Simulation summary

MgRh₂Ge (Fm-3m) | DFT-r2SCAN | formation energy from the elements: -0.64 eV atom⁻¹
ordered BaZn₂Sn₁.₅Si₀.₅ (P4mm) | DFT-r2SCAN | formation energy from the elements: -0.41 eV atom⁻¹